Simulation summary

At the r2SCAN meta-GGA level, the 6H-SiC(0001̄)–TaPt₂ interface shows an interface energy E_int of 1.42 J/m^2. According to r2SCAN meta-GGA, Cr3Ge on Ge(111) has an interface energy E_int of 1.71 J/m^2. At the r2SCAN meta-GGA level, the β-Ga₂O₃(001)–YZn interface shows an interface energy E_int of -2.88 J/m^2. According to r2SCAN meta-GGA, the H-terminated diamond(001)–YB₁₂ interface has an interface energy E_int of 2.60 J/m^2. According to r2SCAN meta-GGA, the InP(110)–YRh₅ interface has an interface energy E_int of -1.14 J/m^2. According to r2SCAN meta-GGA, the N-terminated diamond(111)–TiGa₃ interface has an interface energy E_int of 4.49 J/m^2. According to r2SCAN meta-GGA, Ti2AlN on H-terminated diamond(110) has an interface energy E_int of 0.62 J/m^2. According to r2SCAN meta-GGA, the Si(111)–ScPt₃ interface has an interface energy E_int of -0.24 J/m^2. At the r2SCAN meta-GGA level, the AlGaAs₂(001)–VSi₂ interface shows an interface energy E_int of 1.68 J/m^2. At the r2SCAN meta-GGA level, CaAl2 on Si(110) shows an interface energy E_int of 0.59 J/m^2. According to r2SCAN meta-GGA, the diamond(001)–Pt₃In interface has an interface energy E_int of 4.23 J/m^2. At the r2SCAN meta-GGA level, the Ge(111)–Ti₃Au interface shows an interface energy E_int of -0.06 J/m^2. According to r2SCAN meta-GGA, the AlGaN₂(0001̄)–NbH₂ interface has an interface energy E_int of -0.32 J/m^2. At the r2SCAN meta-GGA level, HfGa3 on GaN(0001) shows an interface energy E_int of 1.12 J/m^2. At the r2SCAN meta-GGA level, the GaN(101̄0)–Be interface shows an interface energy E_int of 0.42 J/m^2. At the r2SCAN meta-GGA level, the InAlP₂(001)–GdSi interface shows an interface energy E_int of -0.43 J/m^2. According to r2SCAN meta-GGA, the α-Ga₂O₃(0001)–TaNi₂ interface has an interface energy E_int of -0.34 J/m^2. According to r2SCAN meta-GGA, Ta5Si3 on β-Ga2O3(100) has an interface energy E_int of 1.30 J/m^2. According to r2SCAN meta-GGA, the GaSb(001)–ZrB₂ interface has an interface energy E_int of 1.93 J/m^2. At the r2SCAN meta-GGA level, the O-terminated diamond(110)–PtAl₂ interface shows an interface energy E_int of -3.13 J/m^2. At the r2SCAN meta-GGA level, the InP(110)–ScNi₂Ga interface shows an interface energy E_int of -0.51 J/m^2. According to r2SCAN meta-GGA, the F-terminated diamond(110)–ScCo interface has an interface energy E_int of -9.81 J/m^2. According to r2SCAN meta-GGA, HfSn on Ga2AsP(001) has an interface energy E_int of 0.41 J/m^2. At the r2SCAN meta-GGA level, the AlGaN₂(101̄0)–Y₂C interface shows an interface energy E_int of -1.23 J/m^2. At the r2SCAN meta-GGA level, the H-terminated diamond(001)–TiRu interface shows an interface energy E_int of 2.91 J/m^2. At the r2SCAN meta-GGA level, the AlSb(001)–NiSi₂ interface shows an interface energy E_int of 0.84 J/m^2. At the r2SCAN meta-GGA level, the β-Ga₂O₃(2̄01)–VB₂ interface shows an interface energy E_int of 0.08 J/m^2. According to r2SCAN meta-GGA, the 6H-SiC(0001)–Ag interface has an interface energy E_int of 2.15 J/m^2. At the r2SCAN meta-GGA level, the AlGaN₂(0001)–MoNi₄ interface shows an interface energy E_int of 2.07 J/m^2. At the r2SCAN meta-GGA level, the AlGaN₂(0001)–Pt₃In interface shows an interface energy E_int of 0.88 J/m^2. According to r2SCAN meta-GGA, the AlGaN₂(0001̄)–Pt₂Ge interface has an interface energy E_int of 1.40 J/m^2. At the r2SCAN meta-GGA level, the AlGaAs₂(110)–RhPb interface shows an interface energy E_int of 0.66 J/m^2.